Computed values

| Compound | Symmetry | Theory | Result |
|---|---|---|---|
| V3Zn2N (vanadium zinc nitride) | P4132 | r2SCAN | nearest-neighbour bond length d(V–N) 2.03 Å; Zn–Zn nearest-neighbor distance 2.40 Å |
| Ag-Al compound Ag4Al3 | P-1 | r2SCAN | nearest-neighbour bond length d(Ag–Al) 2.74 Å |
| C14H7N4O12Rb | P-1 | r²SCAN+rVV10 | nearest-neighbour bond length d(C–H) 1.08 Å; nearest-neighbour bond length d(O–H) 1.09 Å; nearest-neighbour bond length d(C–O) 1.22 Å; nearest-neighbour bond length d(O–N) 1.22 Å; C–C nearest-neighbor distance 1.38 Å; nearest-neighbour bond length d(Rb–O) 2.75 Å |
| MgTi3V5O16 (magnesium titanium vanadium oxide) | P1 | r²SCAN+U | nearest-neighbour bond length d(V–O) 1.79 Å; nearest-neighbour bond length d(Ti–O) 1.83 Å; nearest-neighbour bond length d(Mg–O) 1.97 Å |